monoclinic MgCd3Hg4Se8 in C2, monoclinic
functional: LDA
remark: doubtful: it includes the strain energy of another functional's geometry
mixing enthalpy with respect to C2/c MgHgSe2 and C2/c CdHgSe2: 0.871 meV/atom